r2SCAN+rVV10 gives amorphous Sn60Al35In5 oxide (remark: a learned potential made the glass) a density (d) of 5.753 g/cc, an E of 144 GPa, a ⟨CN_cation⟩ of 5.58, a mean bond length of 2.003 Å and a formation energy of -2.20 eV/atom.

r2SCAN with HSE06's shift predicts that melt-quenched amorphous LaSiO$_x$ (La:Si = 95:5) (remark: a learned potential made the glass) has a computed Tauc band gap of 5.00 eV and an index of refraction (n) for 633 nm light of 2.066.

r2SCAN+rVV10 gives melt-quenched amorphous ZrBiTiO$_x$ (Zr:Bi:Ti = 86:9:5) (remark: a learned potential made the glass) a density (d) of 5.765 g/cc, an E of 124 GPa, a ⟨CN_cation⟩ of 6.40, a mean bond length of 2.136 Å and a formation energy of -3.47 eV/atom.

a learned potential predicts that melt-quenched amorphous Si$_{0.65}$Ta$_{0.21}$La$_{0.14}$O$_x$ has a mass per unit volume of 3.849 g/cc, a number density of atoms of 65.00 atoms/nm³ and a ⟨CN_cation⟩ of 4.658.

r2SCAN with HSE06's shift predicts that amorphous Ta59Y35Si6 oxide (remark: a learned potential made the glass) has a computed Tauc band gap of 4.89 eV and an index of refraction (n) for 633 nm light of 2.033.

r2SCAN+rVV10 predicts that melt-quenched amorphous zinc magnesium oxide (Mg/(Zn+Mg) = 0.28) (remark: a learned potential made the glass) has a density (d) of 4.786 g/cc, an E of 96.5 GPa, a ⟨CN_cation⟩ of 4.13, a mean bond length of 1.983 Å and a formation energy of -1.87 eV/atom.

a learned potential gives melt-quenched amorphous Al$_{0.5}$Si$_{0.3}$La$_{0.2}$O$_x$ a mass per unit volume of 3.542 g/cc, a number density of atoms of 74.25 atoms/nm³ and a ⟨CN_cation⟩ of 4.805.

r2SCAN with HSE06's shift predicts that melt-quenched amorphous Ag–Sb–Se (22 at.% Ag, 6 at.% Sb and 72 at.% Se) (remark: a learned potential made the glass) has an index of refraction (n) for 1550 nm light of 3.717.

r2SCAN with HSE06's shift predicts that amorphous Zr77Ta16Ba7 oxide (remark: a learned potential made the glass) has a computed Tauc band gap of 5.03 eV and an index of refraction (n) for 633 nm light of 2.134.

r2SCAN with HSE06's shift gives melt-quenched amorphous Hf-Y-Si-O-N (cation ratio Hf:Y:Si = 50:39:11, N/(N+O) = 0.13) (remark: a learned potential made the glass) a computed Tauc band gap of 4.37 eV and an index of refraction (n) for 633 nm light of 2.082.

r2SCAN with HSE06's shift gives amorphous La84Zr16 oxide (remark: a learned potential made the glass) a computed Tauc band gap of 4.95 eV and an index of refraction (n) for 633 nm light of 2.098.

r2SCAN+rVV10 predicts that amorphous Al82Ba18 oxide (remark: a learned potential made the glass) has a density (d) of 3.694 g/cc, an E of 109 GPa, a ⟨CN_cation⟩ of 5.01, a mean bond length of 2.098 Å and a formation energy of -3.25 eV/atom.

r2SCAN with HSE06's shift predicts that melt-quenched amorphous Si$_{0.61}$Sr$_{0.39}$O$_x$ (remark: a learned potential made the glass) has a computed Tauc band gap of 6.14 eV and an index of refraction (n) for 633 nm light of 1.612.

a learned potential predicts that melt-quenched amorphous Ge–Te (17 at.% Ge and 83 at.% Te) has a mass per unit volume of 5.447 g/cc, a number density of atoms of 27.74 atoms/nm³ and a mean coordination number (MCN) of 2.558.

r²SCAN predicts that melt-quenched amorphous indium tin zinc oxide (In$_{0.37}$Sn$_{0.34}$Zn$_{0.29}$O$_{1.525}$) (remark: a learned potential made the glass) has a static relative permittivity ε$_r$ of 15.3.

r2SCAN with HSE06's shift gives melt-quenched amorphous Al$_{0.57}$Ba$_{0.22}$Ti$_{0.21}$O$_x$ (remark: a learned potential made the glass) a computed Tauc band gap of 4.90 eV and an index of refraction (n) for 633 nm light of 1.801.

r2SCAN with HSE06's shift predicts that melt-quenched amorphous La$_{0.54}$Hf$_{0.28}$Al$_{0.18}$O$_x$ (remark: a learned potential made the glass) has a computed Tauc band gap of 5.49 eV and an index of refraction (n) for 633 nm light of 2.020.

r²SCAN gives amorphous Hf42Si24Zr23Al11 oxide (remark: a learned potential made the glass) a static relative permittivity ε$_r$ of 14.0.

r2SCAN+rVV10 gives melt-quenched amorphous Y-Sc-Zr-Hf-O-N (cation ratio Y:Sc:Zr:Hf = 63:21:9:7, N/(N+O) = 0.25) (remark: a learned potential made the glass) a density (d) of 5.208 g/cc, an E of 114 GPa, a ⟨CN_cation⟩ of 5.76, a mean bond length of 2.241 Å and a formation energy of -3.22 eV/atom.

r2SCAN with HSE06's shift predicts that melt-quenched amorphous Ge–Sb–Te–Se (27 at.% Ge, 28 at.% Sb, 6 at.% Te and 39 at.% Se) (remark: a learned potential made the glass) has an index of refraction (n) for 1550 nm light of 4.224.

r²SCAN gives melt-quenched amorphous Zn$_{0.57}$Al$_{0.32}$Sn$_{0.11}$O$_x$ (remark: a learned potential made the glass) a static relative permittivity ε$_r$ of 11.2.

a learned potential predicts that melt-quenched amorphous Ge–Se–S (40 at.% Ge, 22.8 at.% Se and 37.2 at.% S) has a mass per unit volume of 3.591 g/cc, a number density of atoms of 36.66 atoms/nm³ and a mean coordination number (MCN) of 2.771.

r2SCAN+rVV10 predicts that melt-quenched amorphous Zr-Hf-O-N (cation ratio Zr:Hf = 58:42, N/(N+O) = 0.2) (remark: a learned potential made the glass) has a density (d) of 7.263 g/cc, an E of 147 GPa, a ⟨CN_cation⟩ of 6.23, a mean bond length of 2.137 Å and a formation energy of -3.25 eV/atom.

r2SCAN+rVV10 predicts that melt-quenched amorphous Hf$_{0.53}$Si$_{0.27}$Al$_{0.2}$O$_x$ (remark: a learned potential made the glass) has a density (d) of 6.368 g/cc, an E of 123 GPa, a ⟨CN_cation⟩ of 5.29, a mean bond length of 1.953 Å and a formation energy of -3.39 eV/atom.